Simulation summary

monoclinic Rh3PdLa4 in No. 8 / LAK (remark: doubtful: it includes the strain energy of another functional's geometry) / mixing energy relative to LaRh and LaPd in the Cmcm structure -16.52 meV per atom
La2PdRh in Pm / optB88-vdW (remark: doubtful: it includes the strain energy of another functional's geometry) / mixing energy relative to LaRh and LaPd in the Cmcm structure -15.97 meV per atom